DFT results

Al1 Ga3 N2 P2 (space group R3m, no. 160), (11-20) surface, 8.8 Å thin film | hybrid DFT (HSE06) | calculated band gap E_g: 1.30 eV
Al4 Ni7 Pt1 (space group Pm, no. 6) | DFT-PBEsol | calculated band gap E_g: 0.00 eV
Ir1 Ni1 Ta1 Zn1 (space group I-4m2, no. 119), (100) surface, 7.8 Å thin film | DFT-PBEsol | calculated band gap E_g: 0.00 eV
As1 Co1 Mg1 (space group Pnma, no. 62) | r²SCAN-L | calculated band gap E_g: 0.00 eV
Cu1 Ge1 Sc1 (space group P-62m, no. 189), (10-10) surface, 16.7 Å thin film | hybrid DFT (HSE06) | calculated band gap E_g: 0.00 eV
Ta2CrFe3 (space group R-3m) | PBEsol+DMFT | calculated band gap E_g: 0.00 eV
Heusler YCu2In (space group Fm-3m), (110) surface, 9.2 Å film | hybrid DFT (HSE06) | calculated band gap E_g: 0.00 eV
In2 O7 Sn2 (space group C2/m, no. 12) | hybrid DFT (HSE06) | calculated band gap E_g: 2.93 eV
Rh4Co (space group I4/m), (110) surface, 8.3 Å film | hybrid DFT (HSE06) | calculated band gap E_g: 0.00 eV
Bi1 K1 Te2 (space group R-3m, no. 166), (11-20) surface, 9.0 Å thin film | hybrid DFT (HSE06) | calculated band gap E_g: 2.03 eV
CoPt2Cu (space group R3m), (11-20) surface, 5.3 Å film | hybrid DFT (HSE06) | calculated band gap E_g: 0.00 eV
Ca1 Ge1 P1 Rh2 (space group I4mm, no. 107), (100) surface, 8.0 Å thin film | hybrid DFT (HSE06) | calculated band gap E_g: 0.00 eV
Sn2S3Te (space group C2/m) | DFT (LDA) | calculated band gap E_g: 0.40 eV
Pd5 Se1 (space group C2/m, no. 12), (010) surface, 10.8 Å thin film | hybrid DFT (HSE06) | calculated band gap E_g: 0.00 eV
Ge1 Nb4 Se8 (space group F-43m, no. 216), (001) surface, 10.4 Å thin film | HSE12 | calculated band gap E_g: 0.91 eV
Mg5 Ta2 Zr2 (space group Immm, no. 71) | DFT-PBEsol | calculated band gap E_g: 0.00 eV
Fe3 In1 (space group P63/mmc, no. 194), (10-10) surface, 9.3 Å thin film | WC | calculated band gap E_g: 0.00 eV
Pd1 Se4 Sn1 (space group C2/m, no. 12), nanosheet, layer count 1 | SCAN+rVV10 | calculated band gap E_g: 0.73 eV
Al2 O1 Se2 (space group Imm2, no. 44) | DFT-PBEsol | calculated band gap E_g: 2.97 eV
RhNi3Se8 (space group P-3m1) | hybrid DFT (HSE06) | calculated band gap E_g: 0.00 eV
Ag1 Au1 Pd1 Sn1 (space group P3m1, no. 156), (11-20) surface, 9.2 Å thin film | r²SCAN+D3(BJ)+SOC | calculated band gap E_g: 0.00 eV
Bi1 K4 S4 Sb3 Se4 (space group Cm, no. 8) | hybrid DFT (HSE06) | calculated band gap E_g: 1.44 eV
TaW2Mo (space group Imm2), (010) surface, 6.7 Å film | hybrid DFT (HSE06) | calculated band gap E_g: 0.00 eV
Au2 In1 Sb1 (space group P-6m2, no. 187), (11-20) surface, 8.6 Å thin film | sX-LDA | calculated band gap E_g: 0.00 eV
Au4 Rh1, (101)-oriented film, ≈10-Å-thick layer, film plane {531} in the underlying cubic frame | DFT (r2SCAN) | calculated band gap E_g: 0.00 eV
Al2 As1 N1 (space group Pmn21, no. 31) | AM05 | calculated band gap E_g: 0.00 eV
Br1 Sb1 Te1 (space group P3m1, no. 156), nanosheet, 5L | HSE06+D3(BJ) | calculated band gap E_g: 0.00 eV
Al1 In1 Te3 (space group P21/c, no. 14) | DFT (r2SCAN) | calculated band gap E_g: 1.06 eV
Fe4GaAl3 (space group Pmmm) | DFT-PBEsol | calculated band gap E_g: 0.00 eV
Nb1 Si1 (space group P213, no. 198), (001) surface, 5.0 Å thin film | HSE12s+SOC | calculated band gap E_g: 0.00 eV
Ag3 Mg1 (space group P63/mmc, no. 194), (0001) surface, 9.5 Å thin film | BEEF-vdW | calculated band gap E_g: 0.00 eV
Pb3 S2 Se1 (space group P21/m, no. 11), (100) surface, 14.6 Å thin film | HSE12s | calculated band gap E_g: 1.16 eV